Calculated properties

| crystal | space group | case | functional | remark | result |
|---|---|---|---|---|---|
| tetragonal Nb<sub>3</sub>Mo<sub>2</sub>Co | P4/mmm, tetragonal | - | DFT-PBEsol | - | DOS within ~0.4 eV of E<sub>F</sub> 0.916 states/eV per atom |
| orthorhombic WB<sub>2</sub> | Cmmm, orthorhombic | - | hybrid DFT (HSE06) | - | DOS within ~0.4 eV of E<sub>F</sub> 0.373 states/eV per atom; maximum zone-centre vibrational frequency of the computational cell 886.5 cm^-1 |
| NiCoS2 | P-4m2 | - | rev-vdW-DF2 | - | DOS within ~0.4 eV of E<sub>F</sub> 1.032 states/eV per atom; maximum local spin moment 1.090 μB |
| rhombohedral Pb<sub>4</sub>S<sub>6</sub>SeTe | R3m, rhombohedral | on the lattice of Sn4S6SeTe | DFT (r2SCAN) | - | DOS within ~0.4 eV of E<sub>F</sub> 0.361 states/eV per atom |
| cubic YSc<sub>3</sub>Ag<sub>4</sub> | Im-3m, cubic | - | DFT (LDA) | - | DOS within ~0.4 eV of E<sub>F</sub> 0.988 states/eV per atom |
| tetragonal ZnGaN<sub>2</sub> | P-4m2, tetragonal | - | LDA (VWN) | - | DOS within ~0.4 eV of E<sub>F</sub> 0.484 states/eV per atom |
| orthorhombic Zr<sub>3</sub>PdPt<sub>2</sub>Zn<sub>3</sub>In<sub>3</sub> | Imm2, orthorhombic | at 20 GPa | DFT-PBEsol | - | DOS within ~0.4 eV of E<sub>F</sub> 0.341 states/eV per atom |
| orthorhombic Hf<sub>2</sub>NbNi<sub>6</sub>Ga<sub>3</sub> | Immm, orthorhombic | - | DFT (r2SCAN) | - | DOS within ~0.4 eV of E<sub>F</sub> 0.637 states/eV per atom; maximum zone-centre vibrational frequency of the computational cell 232.9 cm^-1 |
| hexagonal ZrTa<sub>2</sub>SiC<sub>2</sub> | P6<sub>3</sub>mc, hexagonal | on the lattice of ZrTa2AlC2 | HISS | - | DOS within ~0.4 eV of E<sub>F</sub> 0.298 states/eV per atom |
| cubic Co<sub>2</sub>Si | Fm-3m, cubic | - | DFT (LDA) | - | DOS within ~0.4 eV of E<sub>F</sub> 1.496 states/eV per atom |
| trigonal YSc<sub>2</sub>C<sub>2</sub> | P-3m1, trigonal | - | rVV10 | - | DOS within ~0.4 eV of E<sub>F</sub> 0.489 states/eV per atom |
| trigonal CGe<sub>3</sub>Si<sub>8</sub> | P3m1, trigonal | - | hybrid DFT (HSE06) | - | DOS within ~0.4 eV of E<sub>F</sub> 0.023 states/eV per atom |
| monoclinic V<sub>3</sub>Co<sub>2</sub>Ir | C2/m, monoclinic | - | DFT (LDA) | - | DOS within ~0.4 eV of E<sub>F</sub> 1.171 states/eV per atom |
| tetragonal FeIr<sub>3</sub> | P4/mmm, tetragonal | - | TM | - | DOS within ~0.4 eV of E<sub>F</sub> 1.026 states/eV per atom; maximum local spin moment 2.659 μB |
| Sr4Sc4In3Ga | I4mm | -2% uniaxial strain along [110] | DFT (LDA) | - | DOS within ~0.4 eV of E<sub>F</sub> 0.829 states/eV per atom |
| trigonal Ba<sub>3</sub>Fe<sub>2</sub>PbO<sub>9</sub> | P-3m1, trigonal | - | r²SCAN+rVV10 | not the ground state | DOS within ~0.4 eV of E<sub>F</sub> 0.106 states/eV per atom; near-E<sub>F</sub> spin polarization 78.55 %; maximum local spin moment 3.363 μB |